Computed values

Q: What does harmonic transition-state theory on RPBE//rev-vdW-DF2 give for the step SiH4* + F* → SiH3* + HF* on Si-terminated TaSi2(10-12) at a pre-existing F coverage of 15.7 per nm² (surface cell area 1.53 nm²) (remark: the surface itself rearranges; the layer rearranges into a lower form than its reference; the layer has a lower arrangement that the search missed; the search may have missed a lower arrangement of the layer; may include a further rebuilding of the surface; a lower path, on which other bonds change too, may exist)?
A: The log10 of the backward rate constant in site⁻¹ s⁻¹ at 300 °C and unit coverages is -2.7.

Task: estimate the r2SCAN result for an additional Ar atom in a-WN (averaged over structural models) (remark: not checked against measurements; a most stable site has a host atom moved to another place, and a lower one may have been missed; a learned potential made the glass).
Answer: zero-point correction to the solution energy at the most stable site (from Ar gas) 0.04 eV

Q: What does ωB97M-V/C-PCM//B3LYP-D4 give for the SiH(OH)2-SiH3 silicon model cluster with its Si-Si bond oxidized by CH3C(O)OOH + HF in aqueous solution (nonconcerted oxidation, 3 additional explicit H₂O, 1 M preformed etchant complex) (remark: this method missed its lab check)?
A: The maximum Gibbs energy rise from the reactants or any minimum to a later transition state at 25 °C is 68.8 kJ mol⁻¹ and the log₁₀(k_TST/s⁻¹) per bond (25 °C, [preassociated etchant] = 1 M) is 0.7.

Q: What does B2GP-PLYP-D3(BJ)//ωB97X-D3(BJ) give for the gas-phase dissociative electron attachment e⁻ + MnCp(CO)(CNMe) → MnCp(CNMe)⁻ + CO (CNMe: methyl isocyanide) (remark: not checked against measurements; a ground state's spin is unsure; spin-contaminated; an electronic state is unsure)?
A: The minimum energy thermochemically required for the reaction at 0 K is 1.00 eV.

Q: What does r2SCAN give for a freestanding NW (wire axis ∥ [2-1-10], D = 0.6 nm) of IrAl3 (P6_3/mmc) (8-atom Al6Ir2 repeat unit) (remark: this method missed its lab check on elements' work functions)?
A: The WF is 4.25 eV.

Q: What does r2SCAN give for an O atom (bonded to 4 In; 3.22 Å from the defect) at an O vacancy holding two H (charge +2; as one H on metal and a hydroxyl; the missing O was bonded to 2 In and 2 Zn; nearest metals Zn at 1.9 Å, In at 2.4 Å, Zn at 2.7 Å, In at 2.7 Å and Zn at 3.1 Å) in In-Zn-O in the amorphous phase (In:Zn at. ratio 1:2) (remark: not checked against measurements; a learned potential made the glass; without the cell's charged background, about 0.2 eV higher per unit of positive charge; with the core hole its sign may differ)?
A: The O 1s BE shift (initial state only) vs. mean O BE of the defect-free film is 0.00 eV and the O 1s binding energy shift without final-state effects, relative to the same atom in the absence of the defect is 0.09 eV.

Task: estimate the rev-vdW-DF2 result for the band of the rock of CH3 bonded to Si (mixed with the antisymmetric Si-C stretch of CH3 bonded to Si; the 2nd highest in wavenumber of 3 such; 2 modes per cell) at the reacting site before the step O-SiMe3* + ZnEt2 → O-ZnEt* + SiMe3Et (earlier: SiMe3(NMe2) binds at O-H and loses NMe2 as HNMe2) on (101)-oriented alpha-cristobalite SiO2 with 4.9 Q3 Si-OH surface sites per nm² (cell area 1.6 nm²) (remark: such values missed their lab check in r2SCAN+rVV10).
Answer: harmonic band position averaged over modes with intensities as weights 748 1/cm

Task: estimate the HSE06 ΔSCF on r²SCAN+rVV10 geometries result for a C atom (bonded to 3 H and C; 2.1 Å above the adsorbate-free surface's top heavy atom; one of 2 alike) of intact adsorbed AlEt3 on unpassivated germanium (100) in the p(2×2) tilted-dimer structure (adsorbate coverage of 0.78 per nm²) (remark: its lab check passed, but had no case like this; at best metastable, as a reacted form is lower).
Answer: C 1s core ionization energy (relative to the vacuum level of the surface with no adsorbate, calibrated using one experimental peak) 288.93 eV